Computed values

When HgMg$_2$CdTe$_4$ in Cm, #8 is calculated with HSEsol (remark: doubtful: it includes the strain energy of another functional's geometry), the energy of mixing ΔE$_{mix}$ (reference states: HgCd$_3$Te$_4$ and HgMg$_3$Te$_4$, both in space group R3m) is 0.593 meV atom⁻¹.